As2 Ba1 Sc2 (space group I4/mmm, #139) / PET-MAD-S 1.6 (machine-learned potential) / incompressibility: 49 GPa
Ca1 Nb1 O3 (space group R3c, #161) / PBEsol / incompressibility: 166 GPa
Cs1 Ge1 I6 Sb1 (space group P312, #149) / LDA (remark: doubtful: it relaxed to a cell whose proportions differ from the given one's by over 8%) / incompressibility: 13 GPa
As2 Ga1 In2 Sb1 (space group I-4m2, #119) / PBEsol / incompressibility: 53 GPa
MgY2Ag (space group Fm-3m) / PBEsol / incompressibility: 57 GPa
LiLuTe2 (space group P3m1) / PBEsol / incompressibility: 32 GPa
Ta1 Ti1 W2 (space group Fm-3m, #225) / r2SCAN / incompressibility: 227 GPa
Ag1 In1 Mg2 Se4 (space group I-42m, #121) / PET-OMat-S (machine-learned potential) / incompressibility: 44 GPa
Cu3BiS4 (space group P-43m) / HSE06 / incompressibility: 70 GPa
Pt2 Y3 Zn1 (space group P4/mmm, #123) / MACE-MPA-0 (machine-learned potential) / incompressibility: 82 GPa
C2 Ge1 Mo4 Si1 (space group P-6m2, #187) / PBEsol / incompressibility: 235 GPa
Au1 Pd2 Zn6 (space group P-62m, #189) / PBEsol / incompressibility: 130 GPa
Ag1 Au1 Cl6 (space group P312, #149) / PBEsol / incompressibility: 33 GPa
Au1 Ta4 (space group I4/m, #87) / HSE06 / incompressibility: 204 GPa
Cu2 Mg2 Sr1 (space group I4/mmm, #139) / HSE06 / incompressibility: 41 GPa
C1 La2 N2 O2 (space group P-3m1, #164) / PET-MAD-S 1.6 (machine-learned potential) / incompressibility: 99 GPa